Simulation summary

At the PET-MAD-S 1.6 (machine-learned potential) level, monoclinic Sn3SeTe2 (C2/m) (+1.6% [010] uniaxial strain, lateral dimensions fixed) shows an elastic strain energy of 1.661 meV per atom and a uniaxial stress (+ tensile, − compressive) of 1.039 GPa.

According to rigid-ion Morse (force field), monoclinic SnSi2O6 (C2) (-0.5% uniaxial strain parallel to [100]) (remark: doubtful: it relaxed to a cell whose proportions differ from the given one's by over 8%) has an elastic strain energy of 0.059 meV per atom and a uniaxial stress (+ tensile, − compressive) of -0.210 GPa.

At the PBEsol level, rhombohedral Cs4BaBr6 (R-3c) (+2.4% uniaxial strain parallel to [11-20]) shows an elastic strain energy of 1.150 meV per atom and a uniaxial stress (+ tensile, − compressive) of 0.366 GPa.

According to rigid-ion Morse (force field), hexagonal SrTiO3 (P63/mmc) (under biaxial strain of +3.6% in the (0001) plane) has an elastic strain energy of 29.35 meV per atom and an avg. in-plane stress (+ = tension) of 9.766 GPa.

At the LDA level, BN (P63/mmc) (+1% biaxial strain in the (0001) plane) shows an elastic strain energy of 5.462 meV per atom and an avg. in-plane stress (+ = tension) of 10.96 GPa.

According to GFN1-xTB (tight binding), trigonal Al3P2As (P3m1) ((0001) biaxial strain, ε∥ = -2.4%, ε⊥ = 0) has an elastic strain energy of 14.11 meV per atom and an avg. in-plane stress (+ = tension) of -4.656 GPa.

According to LDA, trigonal MgCdPI (P3m1) (under biaxial strain of +0.5% in the (0001) plane) has an elastic strain energy of 0.447 meV per atom and an avg. in-plane stress (+ = tension) of 0.546 GPa.

At the SevenNet-l3i5 (machine-learned potential) level, tetragonal Hf4N3 (I4/mmm) (under biaxial strain of +0.5% in the (001) plane) shows an elastic strain energy of 0.853 meV per atom and an avg. in-plane stress (+ = tension) of 2.028 GPa.

At the PET-MAD-S 1.6 (machine-learned potential) level, monoclinic SrPSe3 (P21/c) (under biaxial strain of -1.5% in the (001) plane) shows an elastic strain energy of 1.476 meV per atom and an avg. in-plane stress (+ = tension) of -0.597 GPa.

According to SevenNet-l3i5 (machine-learned potential), monoclinic Ge3Si3N8 (C2) (under biaxial strain of +1.2% in the (010) plane) has an elastic strain energy of 2.878 meV per atom and an avg. in-plane stress (+ = tension) of 3.612 GPa.

At the PBE+D3(BJ) level, SbVBr8 (P2) (-3% biaxial strain in the (010) plane) shows an elastic strain energy of 4.643 meV per atom and an avg. in-plane stress (+ = tension) of -0.848 GPa.

At the PBE level, Li2TaNbO6 (R-3) (+0.8% uniaxial strain along [1-100]) shows an elastic strain energy of 0.387 meV per atom and a uniaxial stress (+ tensile, − compressive) of 1.710 GPa.

At the PET-OMat-S (machine-learned potential) level, CuAu-ordered GaAlAs2 (P-4m2) (+1% biaxial strain in the (001) plane) shows an elastic strain energy of 1.517 meV per atom and an avg. in-plane stress (+ = tension) of 1.017 GPa.

According to GFN1-xTB (tight binding), orthorhombic Ga2Al2SbAs3 (Fmm2) (+5.4% [001]/[010] shear strain) has an elastic strain energy of 6.926 meV per atom and a shearing stress of 1.800 GPa.

According to PBE, monoclinic Fe7Co (P2/m) (under biaxial strain of +1.6% in the (100) plane) (remark: doubtful) has an elastic strain energy of 5.615 meV per atom.

At the r2SCAN level, delta-MgB2H8 (under biaxial strain of -1% in the (100) plane) shows an elastic strain energy of 0.268 meV per atom and an avg. in-plane stress (+ = tension) of -0.387 GPa.

According to PET-OMat-S (machine-learned potential), monoclinic Sc2InAl3Mg3O12 (Cm) (under biaxial strain of +1.5% in the (001) plane) has an elastic strain energy of 4.161 meV per atom and an avg. in-plane stress (+ = tension) of 3.880 GPa.

At the PBEsol level, orthorhombic La2Ti2O7 (Cmc21) (-1.2% uniaxial strain parallel to [010]) shows an elastic strain energy of 1.098 meV per atom and a uniaxial stress (+ tensile, − compressive) of -2.273 GPa.

According to SevenNet-l3i5+D3(BJ) (machine-learned potential), alpha-Bi2SeO5 (Aem2) (+1.5% uniaxial strain along [001], other dimensions held) has an elastic strain energy of 1.256 meV per atom and a uniaxial stress (+ tensile, − compressive) of 1.663 GPa.

At the PET-OMAD-S (machine-learned potential) level, B20 CoSi (under biaxial strain of +1% in the (001) plane) shows an elastic strain energy of 2.628 meV per atom and an avg. in-plane stress (+ = tension) of 3.948 GPa.

According to PET-OMat-S (machine-learned potential), SnGeSi4O12 (C2) (+1% biaxial strain in the (001) plane) has an elastic strain energy of 0.815 meV per atom and an avg. in-plane stress (+ = tension) of 0.924 GPa.

According to PBEsol, aphthitalite (K3NaS2O8) (under biaxial strain of -1.2% in the (10-10) plane) has an elastic strain energy of 1.335 meV per atom and an avg. in-plane stress (+ = tension) of -0.954 GPa.

At the PBE level, CSi3 (R3m) (+2.4% biaxial strain in the (0001) plane, other dimensions held) (remark: doubtful) shows an elastic strain energy of 8.969 meV per atom.

According to PBE+D3(BJ), B1 AgCl (under biaxial strain of -2% in the (111) plane) has an elastic strain energy of 0.955 meV per atom and an avg. in-plane stress (+ = tension) of -0.388 GPa.

According to r2SCAN, trigonal YLuO3 (P3m1) (+0.8% uniaxial strain parallel to [0001]) has an elastic strain energy of 0.317 meV per atom and a uniaxial stress (+ tensile, − compressive) of 1.118 GPa.

According to PET-OMat-S (machine-learned potential), Zr5CuSn3 (P63/mcm) (+3% uniaxial strain along [0001], other dimensions held) has an elastic strain energy of 9.850 meV per atom and a uniaxial stress (+ tensile, − compressive) of 4.959 GPa.

At the rigid-ion Morse (force field) level, Ba2TiZrO6 (P4/mmm) (+2% uniaxial strain along [100]) shows an elastic strain energy of 4.305 meV per atom and a uniaxial stress (+ tensile, − compressive) of 4.971 GPa.

According to PBEsol, SiGe (Pmma) (-3% biaxial strain in the (010) plane) has an elastic strain energy of 22.14 meV per atom and an avg. in-plane stress (+ = tension) of -5.352 GPa.

At the MACE-MPA-0 (machine-learned potential) level, tetragonal AgIn3 (I4/mmm) (under biaxial strain of +1% in the (001) plane) shows an elastic strain energy of 0.558 meV per atom and an avg. in-plane stress (+ = tension) of 0.360 GPa.

According to PET-MAD-S 1.6 (machine-learned potential), trigonal In2AlSb2As (P3m1) (under biaxial strain of -1.2% in the (0001) plane) has an elastic strain energy of 2.824 meV per atom and an avg. in-plane stress (+ = tension) of -1.240 GPa.

At the MACE-MPA-0 (machine-learned potential) level, monoclinic Co2GeSi (P21) (+5.4% [010]/[100] shear strain) shows an elastic strain energy of 11.93 meV per atom and a shearing stress of 6.098 GPa.

According to MACE-MPA-0 (machine-learned potential), monoclinic Ga4Sb3As (Cm) (under biaxial strain of -1% in the (001) plane) has an elastic strain energy of 1.640 meV per atom and an avg. in-plane stress (+ = tension) of -0.941 GPa.